Simulation summary

Zr4Se3S5 in P1 by r2SCAN+D3(BJ) => E_form -1.70 eV atom⁻¹
In8P3As5 in Pm, neutral As vacancy (site 2 of 5), 32-atom cell, from the pure elements by PET-MAD-S 1.6 (machine-learned potential) => formation enthalpy 2.73 eV
fluorite-type LaH2 in Fm-3m, (110) surface, 7.9 Å film by GGA-PBEsol => work function φ 1.90 eV
boron thiophosphate in No. 23, neutral boron vacancy defect (Vac_B), in-plane strain: +2.4% biaxial, plane: (001), cell size: 36 atoms, μ_i = μ_i(pure element) by MACE-MPA-0+D3(BJ) (machine-learned potential) => formation enthalpy 2.82 eV
B3Al4NAs6 in Cm, In substituting for B (site 1 of 3), 1 in 9 by HSE => calculated maximum bandgap in the neighbourhood of the Fermi energy 0.695 eV, calculated energy gap between occupied and unoccupied states 0.695 eV
GST124, neutral antimony vacancy defect (Vac_Sb) (site 2 of 2) in a sheet, 28 atoms per supercell, pure elements as reference by GGA-PBE => formation enthalpy 1.52 eV
skippenite (Bi2Se2Te) in R-3m, sheet, 1 layer by GGA-PBE => IP 5.90 eV
Y2AuAgO4 in No. 187, yttrium-site tin (Sn_Y), 1 in every 8 substituted by PW91 (remark: doubtful: it includes the strain energy of another functional's geometry) => substitution energy 6.16 eV
PdSe2 in Pa-3, (010) surface, 6.3 Å film by optB86b-vdW => average DOS within approximately ±0.2 eV of the Fermi level 0.255 states/eV per atom
Nb2TaAsP2 in No. 8 by GGA-PBEsol => E_form -0.95 eV atom⁻¹
lithium zinc phosphide (1 1 0) in No. 216, 18.3 Å thick by r2SCAN+D3(BJ) => surface formation energy 0.92 J/m^2
Nb2Ta2C3 in No. 160 by LDA => average DOS within approximately ±0.4 eV of the Fermi level 0.389 states/eV per atom
W2Si3Ge (0 1 0) in No. 38, 6.9 Å thick by GGA-PBEsol (remark: doubtful) => average DOS within approximately ±0.2 eV of the Fermi level 0.652 states/eV per atom
Ag8SO3 in F-43m by r2SCAN+D3(BJ)-ATM => reciprocal of the direction-averaged inverse hole effective mass 0.537 mₑ, maximum zone-centre phonon frequency ω_max of the modelled cell 584.7 cm⁻¹
yttrium niobate (0 0 1) in No. 13, 8.0 Å thick by GGA-PBE => IP 7.19 eV
ZnCdO2 (11-20) in No. 160, 5.0 Å thick by GGA-PBEsol => E_vac − E_CBM 4.66 eV